Computed values

- BaIrPtGa2 (space group P4/nmm): PET-OMat-S (machine-learned potential) elastic tensor component C44 35.52 GPa, isotropic Poisson ratio (VRH) 0.322, longitudinal acoustic velocity (polycrystalline average) 3.407 km s⁻¹, v_t (polycrystal) 1.747 km s⁻¹, elastic Debye temperature θ_D 210.2 K